[rev-vdW-DF2] BH2I on Mo(111) (remark: this method missed its lab check; some starts fell apart, so it may be short-lived): ΔE_ads (negative for stable adsorption) = -0.64 eV, formation energy referenced to gas-phase BH3, HI and H2 = -1.35 eV
[r2SCAN+rVV10//rev-vdW-DF2] adsorbed atomic Br on Si-terminated TaSi2(10-12) precovered with 3.9 × 10¹⁴ Cl atoms/cm², in-plane cell area 1.53 nm² (remark: the same calculation in rev-vdW-DF2 missed its lab check on clean surfaces): ΔE_ads (negative for stable adsorption) = -3.23 eV, E_ads − E_ads(clean surface), positive if weaker = 0.05 eV
[r2SCAN+rVV10] HNMe2 adsorbed on GaAs(110), with one OH on each top Ga and one H on each top As, associative (non-dissociative) adsorption at 0.74 nm⁻² (remark: not checked against measurements; the surface is metastable, as it has a lower form; at best metastable, as a reacted form is lower in r2SCAN+rVV10; a bond of the surface opens): binding energy to the surface (negative if bound) = -0.99 eV
[RPBE//rev-vdW-DF2] SiH3CH3 adsorbed on Ni/Si-terminated NiSi(111) precovered with 1.9 dmap per nm², 1.54 nm² cell, dmap: 1-dimethylamino-2-propoxide (remark: the same calculation in rev-vdW-DF2 missed its lab check on clean surfaces; an adsorbed state may be short-lived; the layer has a lower arrangement that the search missed): ΔE_ads (negative for stable adsorption) = 0.27 eV
[rev-vdW-DF2] CH3N(CH3)CH2CHNCH3(ads) on Ni2Al3(10-11) with Al termination (remark: this method missed its lab check): ΔE_ads (negative for stable adsorption) = -3.04 eV, formation energy referenced to gas-phase CH4, NH3 and H2 = 2.96 eV
[r2SCAN+rVV10//rev-vdW-DF2] AlH3(N(CH3)3) on O-precovered Ru(0001), 9.8 O per nm², in-plane cell area 1.02 nm² (remark: the same calculation in rev-vdW-DF2 missed its lab check on clean surfaces; it may split as it lands): ΔE_ads (negative for stable adsorption) = -4.30 eV, E_ads − E_ads(clean surface), positive if weaker = 0.46 eV
[rev-vdW-DF2//r2SCAN+rVV10] HBr adsorbed on α-cristobalite SiO2(101) with 4.9 OCH3 per nm², coverage 0.61 per nm², intact (remark: not checked against measurements; distant slab atoms move, so it may depend on the cell's size; at best metastable, as a reacted form is lower in r2SCAN+rVV10): binding energy to the surface (negative if bound) = -0.31 eV
[rev-vdW-DF2//r2SCAN+rVV10] Ta(NtBu)(NEt2)3 adsorbed on fluorinated bixbyite In2O3(111), with 3.4 bridging F per nm², associative (non-dissociative) adsorption at 0.56 nm⁻² (remark: not checked against measurements; a bond of the surface opens): binding energy to the surface (negative if bound) = -1.16 eV
[r2SCAN+rVV10//rev-vdW-DF2] Rh(hfac)(CO)2 adsorbed on Rh(111) precovered with 7.6 O per nm², 1.57 nm² cell, hfac: hexafluoroacetylacetonate (remark: the same calculation in rev-vdW-DF2 missed its lab check on clean surfaces; the layer rearranges into a higher form than its reference, and a lower one may exist; the layer has a lower arrangement that the search missed; the search may have missed a lower arrangement of the layer; the slab's lower magnetic state isn't used): ΔE_ads (negative for stable adsorption) = -2.48 eV, E_ads − E_ads(clean surface), positive if weaker = 1.78 eV
[r2SCAN+rVV10] GaMe3 adsorbed on diamond(111), with one H on each top C atom, coverage 1.14 per nm², intact (remark: not checked against measurements): binding energy to the surface (negative if bound) = -0.46 eV
[rev-vdW-DF2] Rh(CH2CHCH2)(CO)2 adsorbed on Al/Rh-terminated RhAl(110) precovered with 15.8 Rh per nm², 1.01 nm² cell (remark: this method missed its lab check on clean surfaces; it may split as it lands): ΔE_ads (negative for stable adsorption) = -3.73 eV, E_ads − E_ads(clean surface), positive if weaker = -0.78 eV
[r2SCAN+rVV10] CF3COOH/m-HfO2(-111) (clean surface), associative (non-dissociative) adsorption at 0.76 nm⁻² (remark: not checked against measurements; at best metastable, as a reacted form is lower in r2SCAN+rVV10; a bond of the surface opens): binding energy to the surface (negative if bound) = -2.32 eV